Simulation summary

| formula | case | theory | remark | result |
|---|---|---|---|---|
| bare CoSi₂(111) slab whose topmost trilayer is Si–Co–Si | surface Co atom (bonded to 7 Si, and to In of the adsorbate; 0.6 Å below the adsorbate-free surface's top heavy atom; one of 3 alike) beside reacted InMe3 (split into CH3In (on Co and Si), CH3 (on Co and Si) and CH3 (on Si)), surface coverage 0.91 nm⁻² | r2SCAN ΔSCF on r2SCAN+rVV10 geometries | its lab check passed, but had no case like this; its calibration, in a metal, may not carry over; other products may be lower | E_B(Co 2p3/2) (E_F = 0, calibrated to one experimental line) 778.33 eV |
| bare Co(0001) surface | surface Co atom (bonded to 9 Co, and to N of the adsorbate; 0.1 Å above the adsorbate-free surface's top heavy atom; one of 3 alike) beside the adsorbed product of the step Ti(NMe2)4 → Ti(NMe2)3* + NMe2*, surface coverage 1.19 nm⁻² | PBEsol ΔSCF on r2SCAN+rVV10 geometries | its lab check passed, but had no case like this; its calibration, in a metal, may not carry over; the product may have lower forms; about the mean of a spin-split line | E_B(Co 2p3/2) (E_F = 0, calibrated to one experimental line) 778.26 eV |
| hydroxyl-terminated α-Al₂O₃(0001) at a bridging OH coverage of 15.3 nm⁻² | Co atom (in a molecule with no bond to the surface; bonded to 5 C and Co; one of 2 alike) of intact adsorbed dicobalt hexacarbonyl tert-butylacetylene, surface coverage 0.73 nm⁻² | HSE06 ΔSCF on r2SCAN+rVV10 geometries | its lab check passed, but had no case like this; its calibration, in a metal, may not carry over; less sure for a transition metal in a compound | Co 2p3/2 binding energy (referenced to the vacuum level of the adsorbate-free surface, calibrated to one measured line) 785.76 eV |
| bare Rh(111) surface | Co atom (bonded to 3 C and Co, and to Rh of the surface) of intact adsorbed dicobalt hexacarbonyl tert-butylacetylene, surface coverage 1.01 nm⁻² | RPBE ΔSCF on r2SCAN+rVV10 geometries | its lab check passed, but had no case like this; partly dissociated, with a bond stretched by over 18%; its calibration, in a metal, may not carry over; at best metastable, as a reacted form is lower; less sure for a transition metal in a compound | E_B(Co 2p3/2) (E_F = 0, calibrated to one experimental line) 778.73 eV |